Σ3 (111)[1-10] symmetric tilt grain boundary in L12 Al3Sc, stretched perpendicular to the GB plane at 0 K, in-plane lattice parameters fixed, bicrystal of 40 sites, 5.8 Å minimum width, GBs 12 Å apart, energy cutoff of 450 eV, strain measured from the undoped bicrystal length, tension taken as positive by RPBE → normal stress at 18% strain 12.4 GPa, normal stress at 18.75% strain 10.7 GPa, normal stress at 19.5% strain 9.4 GPa
perfect crystal of fcc Cu, uniaxial extension normal to (11-1), 0 K, transverse dimensions held constant, no shearing, minimal periodic cell forbids slip, + = tension by PBEsol → normal stress at 0% strain 0.1 GPa, normal stress at 3% strain 7.4 GPa, normal stress at 6% strain 13.2 GPa, normal stress at 9% strain 17.8 GPa, normal stress at 12% strain 21.2 GPa, normal stress at 15% strain 23.6 GPa
Σ11 (113)[1-10] symmetric tilt grain boundary in fluorite NiSi2, stretched perpendicular to the GB plane at 0 K, in-plane lattice parameters fixed, bicrystal of 42 sites, 3.8 Å minimum width, GBs 12 Å apart, energy cutoff of 450 eV, strain measured from the undoped bicrystal length, tension taken as positive by PBEsol (remark: not fully relaxed; a rearranged structure's, as it has already given way in part) → normal stress at 15% strain 13.0 GPa
substitutionally Ga-doped Σ9 (221)[1-10] symmetric tilt boundary in fcc Ag, GB doped with 1 Ga per 0.51 nm², tension along z (GB normal) at 0 K, ε_xx = ε_yy = 0, 80-site bicrystal, min. width 5.8 Å, inter-GB distance 14 Å, ε_zz referred to the undoped bicrystal length, σ_zz > 0 for tension by r2SCAN (remark: not fully relaxed; a rearranged structure's, as it has already given way in part) → normal stress at 18% strain 5.4 GPa
defect-free single crystal of CsCl-type RuAl, uniaxial extension normal to (111), 0 K, transverse dimensions held constant, no shearing, minimal periodic cell forbids slip, + = tension by RPBE → normal stress at 0% strain -0.1 GPa, normal stress at 3% strain 9.1 GPa, normal stress at 6% strain 15.9 GPa, normal stress at 9% strain 20.8 GPa, normal stress at 12% strain 24.1 GPa, normal stress at 15% strain 26.2 GPa
the Σ5 (210)[001] symmetric tilt grain boundary in fcc Ir, pulled along its normal at 0 K with the lateral lattice held, 30-site bicrystal 3.9 Å across at its narrowest with boundaries 13 Å apart, 450 eV cutoff, strain counted from the clean bicrystal's length, tension positive by r2SCAN (remark: a rearranged structure's, as it has already given way in part) → normal stress at 12% strain 20.4 GPa, normal stress at 15% strain 27.5 GPa, normal stress at 18% strain 32.1 GPa
defect-free single crystal of CsCl-type IrAl, uniaxial extension normal to (112), 0 K, transverse dimensions held constant, no shearing, minimal periodic cell forbids slip, + = tension by PBEsol → normal stress at 18% strain 32.2 GPa, normal stress at 21% strain 33.5 GPa, normal stress at 24% strain 34.1 GPa, normal stress at 27% strain 34.4 GPa, normal stress at 30% strain 34.4 GPa, normal stress at 30.75% strain 34.4 GPa
(10-15)/[1-210] STGB of close-packed hexagonal Ru, stretched perpendicular to the GB plane at 0 K, in-plane lattice parameters fixed, bicrystal of 60 sites, 2.7 Å minimum width, GBs 12 Å apart, energy cutoff of 450 eV, strain measured from the undoped bicrystal length, tension taken as positive by r2SCAN (remark: not fully relaxed) → normal stress at 10.5% strain 19.1 GPa, normal stress at 12% strain 19.4 GPa, normal stress at 15% strain 18.3 GPa, normal stress at 18% strain 19.8 GPa